Sc3RhC4 (Immm), r2SCAN structure, axes a < b < c; r²SCAN + SOC + Boltzmann transport with a constant mean free path (remark: not checked against measurements; the lattice has imaginary phonons at 295 K in one or more functionals); transverse orbital magnetoresistance Δρ/ρ (averaged over three axes, with field times mean free path at 100 T nm) 0.62 %; transverse orbital magnetoresistance Δρ/ρ (averaged over three axes, with field times mean free path at 1000 T nm) 27 %; longitudinal orbital magnetoresistance Δρ/ρ (averaged over three axes, with field times mean free path at 100 T nm) 0.14 %; longitudinal orbital magnetoresistance Δρ/ρ (averaged over three axes, with field times mean free path at 1000 T nm) 4.1 %
B3CNb3 (Cmcm, no. 63), after r2SCAN structural relaxation, unit cell with c < a < b; LAK + Boltzmann transport with a constant mean free path (remark: not checked against measurements); transverse orbital magnetoresistance Δρ/ρ (averaged over three axes, with field times mean free path at 100 T nm) 4.3 %; transverse orbital magnetoresistance Δρ/ρ (averaged over three axes, with field times mean free path at 1000 T nm) 95 %; longitudinal orbital magnetoresistance Δρ/ρ (averaged over three axes, with field times mean free path at 100 T nm) 2.1 %; longitudinal orbital magnetoresistance Δρ/ρ (averaged over three axes, with field times mean free path at 1000 T nm) 24 %
GaHfNi (P-62m, no. 189), r2SCAN-optimized geometry; HSE06 + Boltzmann transport with a constant mean free path (remark: not checked against measurements); transverse orbital magnetoresistance Δρ/ρ (averaged over three axes, with field times mean free path at 100 T nm) 0.61 %; transverse orbital magnetoresistance Δρ/ρ (averaged over three axes, with field times mean free path at 1000 T nm) 39 %; longitudinal orbital magnetoresistance Δρ/ρ (averaged over three axes, with field times mean free path at 100 T nm) 0.38 %; longitudinal orbital magnetoresistance Δρ/ρ (averaged over three axes, with field times mean free path at 1000 T nm) 22 %
GeRhSc (P-62m, no. 189), r2SCAN-optimized geometry; PBEsol + Boltzmann transport with a constant mean free path (remark: not checked against measurements); transverse orbital magnetoresistance Δρ/ρ (averaged over three axes, with field times mean free path at 100 T nm) 2.9 %; transverse orbital magnetoresistance Δρ/ρ (averaged over three axes, with field times mean free path at 1000 T nm) 79 %; longitudinal orbital magnetoresistance Δρ/ρ (averaged over three axes, with field times mean free path at 100 T nm) 1.7 %; longitudinal orbital magnetoresistance Δρ/ρ (averaged over three axes, with field times mean free path at 1000 T nm) 30 %
Ni4ScSn (F-43m, no. 216), r2SCAN-optimized geometry; LAK + Boltzmann transport with a constant mean free path (remark: not checked against measurements); transverse orbital magnetoresistance Δρ/ρ (averaged over three axes, with field times mean free path at 100 T nm) 2.0 %; transverse orbital magnetoresistance Δρ/ρ (averaged over three axes, with field times mean free path at 1000 T nm) 43 %; longitudinal orbital magnetoresistance Δρ/ρ (averaged over three axes, with field times mean free path at 100 T nm) 0.98 %; longitudinal orbital magnetoresistance Δρ/ρ (averaged over three axes, with field times mean free path at 1000 T nm) 16 %
AsCuSiZr (P4/nmm, no. 129), r2SCAN-optimized geometry; LAK + Boltzmann transport with a constant mean free path (remark: not checked against measurements); transverse orbital magnetoresistance Δρ/ρ (averaged over three axes, with field times mean free path at 100 T nm) 2.5 %; transverse orbital magnetoresistance Δρ/ρ (averaged over three axes, with field times mean free path at 1000 T nm) 99 %; longitudinal orbital magnetoresistance Δρ/ρ (averaged over three axes, with field times mean free path at 100 T nm) 1.4 %; longitudinal orbital magnetoresistance Δρ/ρ (averaged over three axes, with field times mean free path at 1000 T nm) 46 %
BaGe (Cmcm), r2SCAN structure, axes c < a < b; HSE06 + Boltzmann transport with a constant mean free path (remark: not checked against measurements); transverse orbital magnetoresistance Δρ/ρ (averaged over three axes, with field times mean free path at 100 T nm) 2.9 %; transverse orbital magnetoresistance Δρ/ρ (averaged over three axes, with field times mean free path at 1000 T nm) 150 %; longitudinal orbital magnetoresistance Δρ/ρ (averaged over three axes, with field times mean free path at 100 T nm) 0.28 %; longitudinal orbital magnetoresistance Δρ/ρ (averaged over three axes, with field times mean free path at 1000 T nm) 4.4 %
CoGe3La (I4mm, no. 107), r2SCAN-optimized geometry; HSE06 + Boltzmann transport with a constant mean free path (remark: not checked against measurements); transverse orbital magnetoresistance Δρ/ρ (averaged over three axes, with field times mean free path at 100 T nm) 0.69 %; transverse orbital magnetoresistance Δρ/ρ (averaged over three axes, with field times mean free path at 1000 T nm) 31 %; longitudinal orbital magnetoresistance Δρ/ρ (averaged over three axes, with field times mean free path at 100 T nm) 0.24 %; longitudinal orbital magnetoresistance Δρ/ρ (averaged over three axes, with field times mean free path at 1000 T nm) 8.4 %